Calculated properties

We ran HSE06-D3(BJ)//r2SCAN+rVV10 on the reaction O-[C3H9Si]* + Ni(dmap)2 → O-Ni(dmap)* + [C3H9Si]dmap (Ni(dmap)2 = bis(1-dimethylamino-2-propoxo)nickel) at a full inhibitor layer of (dimethylamino)trimethylsilane (bound by SiMe3(NMe2) + H* → SiC3H9* + C2H7N; 2.8 per nm²) on amorphous SiO2 with 4.1×10¹⁴ OH/cm² (1.45 nm² surface unit cell) (remark: not checked against measurements; one patch of a glass that a learned potential made; the slab has a lower form) and found that its energy of the adsorbed products relative to the separated reactants is 1.32 eV and its overall energy change of reaction from isolated reactants to isolated products is 0.38 eV.

When the reaction O-H* + Si(nPr)Cl3 → O-Si(nPr)Cl2* + HCl (Si(nPr)Cl3 = trichloro(propyl)silane) on amorphous HfO2 with 6.7 OH per nm² (1.19 nm² cell, gas at 10 Pa) is calculated with transition-state theory on HSE06-D3(BJ)//r2SCAN+rVV10 (remark: r2SCAN+rVV10 missed its lab check on sticking probabilities; a higher saddle may lie on the way; includes a rearrangement of the surface; one patch of a glass that a learned potential made; other bonds change too; the saddle may be that of another motion), the Arrhenius activation energy for reaction from the adsorbed state (250 °C) is 0.43 eV and the log10(k/s⁻¹) from the adsorbed state at 250 °C is 9.0.